DFT results

Within r²SCAN, YHfIn6 (space group P4/mmm) is found to have a resistivity × MFP, worst axis of 17.6 ×10⁻¹⁶ Ω m².
Pd6CuAg2 (space group Fmmm) was studied in r²SCAN, where its resistivity × MFP, worst axis equals 12.3 ×10⁻¹⁶ Ω m².
Within r²SCAN, Ni3Pd2AuSe8 (space group R3m) is found to have a resistivity × MFP, worst axis of 25.7 ×10⁻¹⁶ Ω m² and a degree of transport spin polarisation of 33 %.
the Ba-Mg-Au-Ga compound Ba3Mg2Au4Ga2 (space group No. 164) was studied in r²SCAN, where its resistivity × MFP, worst axis equals 25.2 ×10⁻¹⁶ Ω m².
the V-W-Mo compound V3W3Mo2 (space group No. 71) was studied in r²SCAN, where its resistivity × MFP, worst axis equals 11.8 ×10⁻¹⁶ Ω m².
Within r²SCAN, La5Si2Te (space group I4/mcm) is found to have a resistivity × MFP, worst axis of 35.4 ×10⁻¹⁶ Ω m² and a degree of transport spin polarisation of 16 %.
Within r²SCAN, the Hf-Rh-Ga compound Hf2Rh3Ga (space group No. 164) is found to have a resistivity × MFP, worst axis of 14.4 ×10⁻¹⁶ Ω m².
the Ca-Ti-Ni compound CaTiNi2 (space group No. 123) was studied in r²SCAN, where its resistivity × MFP, worst axis equals 17.1 ×10⁻¹⁶ Ω m².
Within r²SCAN, LaNiCN (space group No. 129) is found to have a resistivity × MFP, worst axis of 74.7 ×10⁻¹⁶ Ω m².
Within r²SCAN+U, manganese palladium iridium oxide (MnPdIrO6) (space group No. 163) is found to have a resistivity × MFP, worst axis of 165 ×10⁻¹⁶ Ω m² and a degree of transport spin polarisation of 100 %.
barium lanthanum titanium oxide (BaLaTi2O6) (space group No. 123) was studied in r²SCAN+U, where its resistivity × MFP, worst axis equals 30.6 ×10⁻¹⁶ Ω m² and its degree of transport spin polarisation equals 100 %.
the Zr-Ni-Ir compound ZrNi2Ir (space group No. 123) was studied in r²SCAN, where its resistivity × MFP, worst axis equals 16.0 ×10⁻¹⁶ Ω m² and its degree of transport spin polarisation equals -4 %.
Within r²SCAN, copper palladium platinum selenide (CuPdPtSe4) (space group No. 74) is found to have a resistivity × MFP, worst axis of 25.8 ×10⁻¹⁶ Ω m².
La6As2PTe3 (space group C2/m) was studied in r²SCAN+rVV10, where its resistivity × MFP, worst axis equals 36.8 ×10⁻¹⁶ Ω m².
the V-Cr-Fe compound V2CrFe (space group No. 123) was studied in r²SCAN, where its resistivity × MFP, worst axis equals 10.6 ×10⁻¹⁶ Ω m² and its degree of transport spin polarisation equals -10 %.
Within r²SCAN, the Sr-Ca-Zn compound SrCaZn2 (space group No. 38) is found to have a resistivity × MFP, worst axis of 29.2 ×10⁻¹⁶ Ω m².